DFT results

When MgSSeZn (space group Pmm2, no. 25) (under uniaxial strain of -1% in the [001] direction) is calculated with PBEsol+SOC, the hole mass (harmonic mean over directions) is 0.413 m_e.
When 4H-CSi (space group P6_3mc, no. 186) is calculated with revPBE, the hole mass (harmonic mean over directions) is 0.602 m_e. Experiment gives CSi (P63mc) a hole mass of 1 m_e (4H, density-of-states).
When alpha-quartz-type FeO4P (under biaxial strain of -1% in the (11-20) plane) is calculated with PBEsol (remark: not the ground state; doubtful: the result may have an error that comes from the set-up or the analysis), the hole mass (harmonic mean over directions) is 3.923 m_e.
We ran PBEsol on O4SiTi (space group F-43m, no. 216) (remark: doubtful) and found that its hole mass (harmonic mean over directions) is 1.652 m_e.
We ran PBEsol on O6WY2 (space group Cmce, no. 64) (lattice parameters set to Bi2WO6 values) (remark: doubtful) and found that its hole mass (harmonic mean over directions) is 1.792 m_e.
We ran PBEsol+D3(BJ)+SOC on ZnSiN2 (space group P3m1) and found that its hole mass (harmonic mean over directions) is 0.636 m_e.
We ran PBE+D3(BJ) on Mo4S5Se3 (space group Pm) (+0.8% biaxial strain in the (001) plane) and found that its hole mass (harmonic mean over directions) is 0.766 m_e, its energy relative to the unstrained cell is 1.653 meV/atom and its mean in-plane stress, positive in tension is 1.986 GPa.
We ran PBE on CoSbS (space group P213) (-1% uniaxial strain along [001]) (remark: doubtful) and found that its hole mass (harmonic mean over directions) is 0.508 m_e.
We ran PBE+D3 on C4SiSn3 (space group P-43m, no. 215) (under biaxial strain of -1.6% in the (001) plane) and found that its hole mass (harmonic mean over directions) is 0.505 m_e, its energy relative to the unstrained cell is 6.286 meV/atom and its mean in-plane stress, positive in tension is -4.371 GPa.
When GeSiN2O (space group Cm) (-1.5% biaxial strain in the (100) plane) is calculated with LDA, the hole mass (harmonic mean over directions) is 1.817 m_e.
When BaO8Sr2TiW (space group R3m, no. 160) is calculated with PBEsol (remark: doubtful), the hole mass (harmonic mean over directions) is 1.545 m_e.
When wurtzite ZnO (space group P63mc) is calculated with PBE, the hole mass (harmonic mean over directions) is 0.443 m_e. When it is measured, the hole mass is 0.59 m_e (wurtzite, single value).
We ran PBE+D3 on 1T-SSeSn (+3.6% axial strain along [11-20] at fixed cross-section) and found that its hole mass (harmonic mean over directions) is 0.842 m_e, its energy relative to the unstrained cell is 9.672 meV/atom and its uniaxial stress, positive in tension is 3.345 GPa.
When AsGaIn4P4 (space group Cm, no. 8) is calculated with PBEsol, the hole mass (harmonic mean over directions) is 0.096 m_e.
We ran PBEsol on Al5In3P8 (space group Cm, no. 8) and found that its hole mass (harmonic mean over directions) is 0.290 m_e.
When HfO6SnSr2 (space group Fm-3m, no. 225) is calculated with r²SCAN, the hole mass (harmonic mean over directions) is 1.215 m_e.
When a 2D form of HfS2Se6Sn3 (biaxial strain ε∥ = -0.75%) is calculated with r²SCAN (remark: doubtful), the hole mass (harmonic mean over directions) is 0.579 m_e.
When AlInMgO4 (space group Imma, no. 74) (under biaxial strain of -2.25% in the (001) plane) is calculated with PBEsol (remark: doubtful), the hole mass (harmonic mean over directions) is 1.513 m_e.
When S2TeZn3 (space group P3m1, no. 156) is calculated with PBE (remark: doubtful: the gap is so narrow that the bands may be inverted), the hole mass (harmonic mean over directions) is 0.215 m_e.
When MoS2Se6W3 (space group P3m1, no. 156) (under uniaxial strain of +2.4% in the [11-20] direction) is calculated with PBE+D3(BJ), the hole mass (harmonic mean over directions) is 0.910 m_e, the energy relative to the unstrained cell is 6.199 meV/atom and the uniaxial stress, positive in tension is 4.348 GPa.
We ran PBE on Ba2TiSnO6 (space group Amm2) (+2% uniaxial strain along [001]) (remark: doubtful) and found that its hole mass (harmonic mean over directions) is 1.220 m_e.
When a 2D form of Hf3S4Se2 (biaxial strain ε∥ = +0.75%) is calculated with PBEsol, the hole mass (harmonic mean over directions) is 0.214 m_e.
We ran PBE on a sheet of HfSSe and found that its hole mass (harmonic mean over directions) is 0.217 m_e.
We ran PBE on rutile (O2Ti) (under +4.5% shear between [001] and [100]) and found that its hole mass (harmonic mean over directions) is 3.804 m_e, its energy relative to the unstrained cell is 7.774 meV/atom and its shear stress is 5.190 GPa. As measured, unstrained O2Ti (anatase, I41/amd) has a hole mass of 0.8 m_e (298 K).